DFT results

tetragonal nickel antimonide (Ni$_8$Sb) [I4/mmm, #139], (101) facet, 12.9 Å film | GAM | net moment: 0.36 μB/atom
(010) orthorhombic Ge2 Sc7 Te2 surface [Imm2, #44], 13.7 Å film | HSE06 (remark: doubtful: it includes the strain energy of another functional's geometry) | surface energy: 1.45 J/m2
trigonal ordered ZnSe$_{0.125}$Te$_{0.875}$ [P3m1, #156], neutral Te vacancy (site 4 of 7), 48-atom cell, from the pure elements | r2SCAN+D3(BJ)-ATM (remark: doubtful: it includes the strain energy of another functional's geometry) | defect formation energy: 3.74 eV
(100) monoclinic Ag2 B2 S1 Se3 surface [C2, #5], 13.5 Å film | HSE06 | surface energy: 0.41 J/m2